First-principles data

With Boltzmann equation in r²SCAN+U, with Sb's mass set to 192.2, we obtain for tetragonal FeSbO<sub>4</sub> in I4<sub>1</sub>md (temperature: 300, mass of: Sb, mass: 192.2) an average frequency-normalised phonon broadening at 300 K from Boltzmann transport in r2SCAN+U with a modified mass for one element of 1.13 %, a κ<sub>C</sub>/(κ<sub>P</sub> + κ<sub>C</sub>) at T = 300 K (phonon BTE, r2SCAN+U, mass substitution on one element) of 2.14 %, a 4ph share of the total scattering rate of heat-carrying phonons at 300 K (r2SCAN+U phonon BTE, mass substitution on one element) of 2.5 % and a phonon mean free path at 50% cumulative lattice thermal conductivity at 300 K (BTE, r2SCAN+U, one element's mass changed) of 92.8 nm.